First-principles data

## Ge-substituted GaAs (F-43m, Ga-site dopant fraction 6.25%, dopant concentration 1.4×10²¹ cm⁻³), periodic array of neutral dopants, at the undoped r2SCAN lattice, no spin-orbit coupling
TASK on r²SCAN geometries results
remark: not checked against measurements
Fermi level position above the conduction band edge of the undoped host in the rigid-band approximation (RBA) at the same electron count: 0.816 eV
DOS at the Fermi level in the rigid-band approximation (undoped host, same electron density): 6.2e+21 per eV per cm³

## SiGe (F-43m) with Sb on 1.56% of the Ge sites (3.7×10²⁰ cm⁻³), ordered alloy, periodic array of neutral dopants, at the undoped r2SCAN lattice, no spin-orbit coupling
LAK on r²SCAN geometries results
remark: not checked against measurements
Fermi level position above the conduction band edge of the undoped host in the rigid-band approximation (RBA) at the same electron count: 0.145 eV
DOS at the Fermi level in the rigid-band approximation (undoped host, same electron density): 3.9e+21 per eV per cm³

## crystalline InGaZnO4 (R3m) at a substitutional Sn doping level of 3.1×10²¹/cm³ (Ga-site fraction 25%), crystal with Ga and Zn in separate layers, periodic array of neutral dopants, at the undoped r2SCAN lattice, no spin-orbit coupling
HSE06 on r²SCAN geometries results
remark: not checked against measurements
Fermi level position above the conduction band edge of the undoped host in the rigid-band approximation (RBA) at the same electron count: 2.006 eV
DOS at the Fermi level in the rigid-band approximation (undoped host, same electron density): 3.2e+21 per eV per cm³

## SiGe (F-43m) with P replacing 3.7% of the Ge atoms (8.7×10²⁰ cm⁻³), ordered alloy, periodic array of neutral dopants, at the undoped r2SCAN lattice, no spin-orbit coupling
TASK on r²SCAN geometries results
remark: not checked against measurements; the Fermi level is uncertain
EF − E_CBM: 0.252 eV